Computed values

Q: What does GGA-PBEsol give for Ca3In2As4 (C2/m)?
A: The E_form is -0.76 eV/atom.

Q: What does HSE06 hybrid DFT give for orthorhombic magnesium indium oxide (Cmce, no. 64)?
A: The E_form is -1.84 eV/atom.

Task: estimate the MS-B86bl result for orthorhombic Ba2PtPdGe4 (Amm2, no. 38) (remark: doubtful: it includes the strain energy of another functional's geometry).
Answer: E_form -0.72 eV/atom

Task: estimate the PET-OMat-S (machine-learned potential) result for rhombohedral Cu2Se3 (R-3m, no. 166) (remark: doubtful: it includes the strain energy of another functional's geometry).
Answer: E_form -0.01 eV/atom

Q: What does MACE-MPA-0 (machine-learned potential) give for rhombohedral ordered Cd0.6Zn0.4S0.2Se0.8 (R3m, no. 160)?
A: The E_form is -0.66 eV/atom.

In experiments on TiNi (phase not stated), the formation enthalpy is -15.9 kcal/mol (298 K).
Task: estimate the PET-OMat-S (machine-learned potential) result for rhombohedral nitinol (R-3m, no. 166) (remark: doubtful: it relaxed to a cell whose proportions differ from the given one's by over 8%).
Answer: E_form -0.12 eV/atom

Task: estimate the r2SCAN meta-GGA result for tetragonal Hg2CdTe3 (I4/mmm, no. 139).
Answer: E_form -0.17 eV/atom

Q: What does PET-OMat-S (machine-learned potential) give for tetragonal LaPdSn2 (P4/nmm, no. 129)?
A: The E_form is -0.68 eV/atom.

Task: estimate the OFR2 result for hexagonal YPd2Zn3 (P6/mmm, no. 191) (remark: doubtful: it includes the strain energy of another functional's geometry).
Answer: E_form -0.64 eV/atom

Task: estimate the HSE06 hybrid DFT result for tetragonal CoPdSi2 (P4mm, no. 99).
Answer: E_form -0.33 eV/atom

Task: estimate the GGA-PBEsol result for rhombohedral ordered PbHgS1.5Se0.5 (R3m, no. 160).
Answer: E_form -0.29 eV/atom

Q: What does HSE06 hybrid DFT give for trigonal Sc2CuGa3 (P3m1, no. 156)?
A: The E_form is -0.63 eV/atom.

Task: estimate the r2SCAN+D3(BJ) result for orthorhombic Ba3SiCl2 (Immm, no. 71) (remark: doubtful: it includes the strain energy of another functional's geometry).
Answer: E_form -1.72 eV/atom

Q: What does PET-OMat-S (machine-learned potential) give for monoclinic AgPtIn3 (P2/m, no. 10)?
A: The E_form is -0.21 eV/atom.

Task: estimate the MS0 result for tetragonal ordered CdSn0.5Si0.5As2 (I-42m, no. 121) (remark: doubtful: it includes the strain energy of another functional's geometry).
Answer: E_form -0.08 eV/atom

Q: What does r2SCAN+D3(BJ)-ATM give for monoclinic benzonitrile (Pc, no. 7)?
A: The E_form is 0.14 eV/atom.